{"compound": "bare Mo(211) following bromine adsorption, 4.1 × 10¹⁴ cm⁻² Br added", "system": "reaction HBr(g) → Br(surface) + 1/2 H2(g), simulation cell with a 0.97 nm² cross-section parallel to the surface", "method": "rev-vdW-DF2//r²SCAN+rVV10", "remark": "r2SCAN+rVV10 missed its lab check; r2SCAN+rVV10's magnetism here may be an artefact", "mean reaction energy between zero coverage and this coverage [eV]": -2.62}
{"compound": "zinc-blende GaSb", "space_group": "F-43m", "system": "Y on Ga's site, neutral, Y relaxed off the site, like an interstitial beside a vacancy, 1e20 defects/cm³", "method": "r²SCAN + T-matrix and Boltzmann transport", "remark": "this method missed its lab check", "kL (T = 200 K) [W m-1 K-1]": 14.2, "kL (T = 400 K) [W m-1 K-1]": 8.94, "kL (T = 600 K) [W m-1 K-1]": 6.70}
{"compound": "h-BN", "space_group": "P63/mmc", "system": "C on B's site next to Mg on B's site, at the measured lattice, charge +1, spin 1/2, about C1 symmetry, nucleus: N with 3 B at 1.44 to 1.45 Å, 2.41 Å from the atom with the most spin", "method": "PBEsol on HSE06 geometries", "¹⁴N Fermi contact hyperfine constant [MHz]": 5.50, "dipolar hyperfine coupling T of ¹⁴N (A∥ = A_iso + 2T) [MHz]": 2.20, "¹⁴N quadrupole coupling constant e²qQ/h [MHz]": 0.29, "spin-up minus spin-down electron count in the atom's Voronoi cell [electrons]": 0.037}
{"compound": "N diffusion along the coincidence interface of Ir(111) with Si-terminated 3C-SiC(111)", "system": "matched at 4:3 surface cells, rotated by 30°, SiC strained by 1.9% and 1.9%", "method": "DFT (r2SCAN)", "remark": "this method missed its lab check; an idealized interface", "Q = E_f + Em along [-101] (E_f = 0 if no defect must form) [eV]": 1.91, "Q = E_f + Em along [1-21] (E_f = 0 if no defect must form) [eV]": 1.91, "minimum activation energy over directions, referenced to bulk diffusion [eV]": -0.35, "ΔQ + E_seg for the direction of lowest activation energy, with ΔQ = Qgb − Q_bulk [eV]": -2.13}
{"compound": "the gas-phase protolysis TiH3Cl + H2 → TiH4 + HCl", "method": "ωB97M-V//ωB97X-D3(BJ)", "remark": "this method missed its lab check on transition metals' reaction enthalpies", "ΔHr(T = 298 K) [kJ/mol]": 197.3, "ΔGr at 1 bar and 100 °C [kJ/mol]": 194.1, "ΔGr at 1 bar and 200 °C [kJ/mol]": 193.5, "ΔGr at 1 bar and 300 °C [kJ/mol]": 193.0, "ΔGr at 1 bar and 400 °C [kJ/mol]": 192.7}
{"compound": "the second transition state in the aqueous cleavage of the Si-O bond of SiF3-OSi(OH)F2 (a cluster model of SiO2) by water (helped by H3PO4)", "system": "3 further explicit waters, etchant at 1 mol/L, associative path; at this point: H transfer", "method": "ωB97M-V/SMD//B3LYP-D4", "WBI of the Si–O bond to the leaving group": 0.64, "IAO partial charge of the central Si [e]": 2.04, "IAO charge q(O) of the leaving atom [e]": -1.02}
{"compound": "Ta4N5", "space_group": "I4/m", "system": "V_Ta–H complex, nearest neighbors of H: 1 N", "method": "DFT (r2SCAN)", "H vibrational energy ħω (lowest of three modes, frozen host lattice) [meV]": 89, "energy quantum of the second-highest of the three localised hydrogen vibrations with the host held fixed [meV]": 124, "highest of the three localised-mode energies of hydrogen (frozen host) [meV]": 377}
{"compound": "hydroxylated monoclinic ZrO2(-111) surface (4.5 bridging OH/nm²)", "system": "C atom (bonded to H, 2 C and Hf; one of 8 alike) of intact adsorbed Hf(MeCp)2Me(OMe), adsorbate coverage of 0.75 per nm²", "method": "HSE06 ΔSCF on r²SCAN+rVV10 geometries", "remark": "its lab check passed, but had no case like this", "C 1s binding energy (referenced to the vacuum level of the adsorbate-free surface, calibrated to one measured line) [eV]": 289.21}